(0001) slab of GaN in the wurtzite structure between the MoO2 faces of shorted SrMoO3(001) electrodes, 8 cation planes thick, cubic perovskite SrMoO3 strained to fit the film, abrupt single-domain model, planes counted from the interface that the polarization points away from by r2SCAN+rVV10 (remark: not checked against measurements) => plane-resolved DOS at E = E_F in cation plane no. 1 0.030 per eV per cation, plane-resolved DOS at E = E_F in cation plane no. 2 0.0022 per eV per cation, plane-resolved DOS at E = E_F in cation plane no. 3 0.00035 per eV per cation, plane-resolved DOS at E = E_F in cation plane no. 4 0.00011 per eV per cation, plane-resolved DOS at E = E_F in cation plane no. 5 0.00023 per eV per cation, plane-resolved DOS at E = E_F in cation plane no. 6 0.00093 per eV per cation
amorphous In-Zn-O with In:Zn = 1:3, O atom (of a hydroxyl; neighbours Zn at 2.00 Å (which has 4 O), Zn at 2.01 Å (4 O), Zn at 2.07 Å (5 O); H at 0.968 Å; 0.97 Å from the defect) at an O vacancy holding two H (charge +2; as one H on metal and a hydroxyl; the missing O was bonded to 3 In and 1 Zn; nearest metals Zn at 1.7 Å, In at 2.0 Å, In at 2.6 Å, In at 3.0 Å and In at 3.6 Å) by LAK on r2SCAN geometries (remark: such values missed their lab check; a learned potential made the glass) => NQCC C_Q for ¹⁷O -6.67 MHz, EFG tensor asymmetry 0.05